crystal, symmetry, theory, result
La2In5Ga, Amm2, DFT (r2SCAN), mean Bader atomic volume of lanthanum 24.7 Å³; mean Bader atomic volume of indium 27.3 Å³; mean Bader atomic volume of gallium 24.6 Å³
Ca2ScPt7As3, I-4m2, DFT (r2SCAN), energy width ΔE of the hyperbolic window 0.00 eV; avg. Im ε_inter for λ from 800 to 2500 nm 33